First-principles data

r²SCAN run on Co7Ge (Cmmm) finished: bulk modulus K = 192 GPa
r²SCAN run on rosenhahnite (Ca3Si3O8(OH)2) finished: bulk modulus K = 82 GPa
r²SCAN run on Pt2HfIn (Fm-3m) finished: bulk modulus K = 185 GPa
r²SCAN run on Ba5In6O14 (Cmc21) finished: bulk modulus K = 62 GPa
r2SCAN+U run on Ca3FeMoO7 (Cm) finished: bulk modulus K = 129 GPa
r2SCAN+rVV10 run on ScPt2In2 (Pmmn) finished: bulk modulus K = 125 GPa
r²SCAN run on Mn4N3 (I4/mmm) finished: bulk modulus K = 140 GPa
r²SCAN run on Y4NiS3 (P2/c) finished: bulk modulus K = 81 GPa
r2SCAN+rVV10 run on Zr3Cd2O (P4_132) finished: bulk modulus K = 132 GPa
r²SCAN run on La4Co2Sn5 (C2/m) finished: bulk modulus K = 61 GPa
r²SCAN run on YPt2Si (Pnma) finished: bulk modulus K = 157 GPa
r2SCAN+rVV10 run on In11S16 (P-4m2) finished: bulk modulus K = 57 GPa
r2SCAN+U run on CuMo2O7 (P2/c) finished: bulk modulus K = 35 GPa
r²SCAN run on LaMn2Si2 (I4/mmm) finished: bulk modulus K = 87 GPa
r2SCAN+rVV10 run on BaMg2Se3 (Cmcm) finished: bulk modulus K = 44 GPa
r²SCAN run on La2Fe2Co15 (R-3m) finished: bulk modulus K = 134 GPa